Calculated properties

Crystal; Symmetry; Functional; Remark; Result
Ga2GeS; I-42d; BEEF-vdW; doubtful: the gap is so narrow that the bands may be inverted; harmonic mean of the directional hole effective masses 0.068 m0
CInLaN2O2; P3m1; r²SCAN+rVV10; doubtful; harmonic mean of the directional hole effective masses 1.768 m0
GeS3SeZn2; Cm; DFT (r2SCAN); doubtful; harmonic mean of the directional hole effective masses 0.641 m0
Cs3La3S5Te; Cm; TM; doubtful; harmonic mean of the directional hole effective masses 1.419 m0
Ba5S6Sn; C2/m; DFT (r2SCAN); doubtful; harmonic mean of the directional hole effective masses 1.710 m0
S3Se3SnZr2; P3m1; rVV10; -; "harmonic mean of the directional hole effective masses 0.640 m0; VRH shear modulus G 21.00 GPa; polycrystalline Young's modulus (Hill) 52.78 GPa; elastic stiffness c11 113.1 GPa; elastic stiffness c12 27.83 GPa"
Ga2MgSe2Te2; C2; r²SCAN+D3(BJ); -; harmonic mean of the directional hole effective masses 0.344 m0
rubidium lithium molybdate; I-4; EV93; doubtful; harmonic mean of the directional hole effective masses 5.452 m0